NH₂/NH-terminated amorphous Si₃N₄ (4.3 NH₂/nm², 4.3 NH/nm²), Mo(CO)6 adsorbed on a full inhibitor layer of methanesulfonic acid (bound by MeSO3H + NH2* → CH3SO3* + NH3; 3.4 per nm²), 1.16 nm² cell
functional: transition-state theory on rev-vdW-DF2//r2SCAN+rVV10
remark: not checked against measurements; one patch of a glass that a learned potential made; the slab has a lower form; with estimated vibrations
Arrhenius activation energy for molecular desorption (250 °C): 0.41 eV
common logarithm of k_des in s⁻¹ for the molecularly adsorbed species leaving intact at 150 °C: 11.5
common logarithm of k_des in s⁻¹ for the molecularly adsorbed species leaving intact at 250 °C: 12.5
common logarithm of k_des in s⁻¹ for the molecularly adsorbed species leaving intact at 350 °C: 13.1

a-SiO₂ (4.1 OH/nm²), tricarbonyl(1,3-cyclohexadiene)ruthenium adsorbed on a full inhibitor layer of bis(dimethylamino)dimethylsilane (bound by SiMe2(NMe2)2 + H* → SiC4H12N* + C2H7N; 2.1 per nm²), less one molecule per cell,, 1.45 nm² cell
functional: transition-state theory on HSE06-D3(BJ)//r2SCAN+rVV10
remark: not checked against measurements; one patch of a glass that a learned potential made; the reference layer relaxed to a lower form; the slab has a lower form; with estimated vibrations
Arrhenius activation energy for molecular desorption (250 °C): 0.64 eV
common logarithm of k_des in s⁻¹ for the molecularly adsorbed species leaving intact at 150 °C: 10.4
common logarithm of k_des in s⁻¹ for the molecularly adsorbed species leaving intact at 250 °C: 11.9
common logarithm of k_des in s⁻¹ for the molecularly adsorbed species leaving intact at 350 °C: 12.9

clean W(110) surface, Mo(C6H6)2 adsorbed on a full inhibitor layer of bis(dimethylamino)dimethylsilane (bound by SiMe2(NMe2)2 → SiC4H12N* + C2H6N*; 1.3 per nm²), 1.48 nm² cell
functional: transition-state theory on rev-vdW-DF2//r2SCAN+rVV10
remark: not checked against measurements; a structure isn't fully relaxed; with estimated vibrations
Arrhenius activation energy for molecular desorption (250 °C): 0.39 eV
common logarithm of k_des in s⁻¹ for the molecularly adsorbed species leaving intact at 150 °C: 11.8
common logarithm of k_des in s⁻¹ for the molecularly adsorbed species leaving intact at 250 °C: 12.7

clean Ru(0001) surface, bis(cyclopentadienyl)dihydridomolybdenum adsorbed, 1.01 nm² cell
functional: transition-state theory on optB88-vdW//r2SCAN+rVV10
remark: not checked against measurements; crowded by its periodic images; the adsorbed molecule has a nearly broken bond
Arrhenius activation energy for molecular desorption (250 °C): 3.70 eV
common logarithm of k_des in s⁻¹ for the molecularly adsorbed species leaving intact at 150 °C: -26.0
common logarithm of k_des in s⁻¹ for the molecularly adsorbed species leaving intact at 250 °C: -17.6
common logarithm of k_des in s⁻¹ for the molecularly adsorbed species leaving intact at 350 °C: -11.9
common logarithm of k_des in s⁻¹ for the molecularly adsorbed species leaving intact at 450 °C: -7.8